Simulation summary

* Sc3BBi (space group Pm-3m, No. 221): PET-OMat-S (machine-learned potential) (remark: without LO-TO splitting) highest-frequency Γ mode without LO–TO splitting 491 1/cm
* GeSi5 (space group I-4m2): GFN1-xTB (tight binding) volume per atom 22 Å³ per atom
* Al4PAs3 (space group Pmm2), +3% biaxial strain in the (001) plane, other dimensions held: DFT-PBE theoretical E_g (direct) 1.417 eV
* CrSb2 (space group Pnn2, No. 34), -1.2% uniaxial deformation along [010]: DFT-PBEsol longest Cr–X distance (X = first-shell neighbor) 2.673 angstrom, mean ε_trans 0.281 %